First-principles data

Hf15SiO32 (I-42m)
functional: DFT-r2SCAN
magnetic moment per atom: 0.00 μB per atom

Sc3Ru4Sn (Im-3m)
functional: SCAN
magnetic moment per atom: 0.00 μB per atom

Fe7Ga5Al19 (R-3)
functional: DFT-r2SCAN
magnetic moment per atom: 0.00 μB per atom

Ba2InVO6 (P4mm)
functional: r2SCAN+rVV10
magnetic moment per atom: 0.00 μB per atom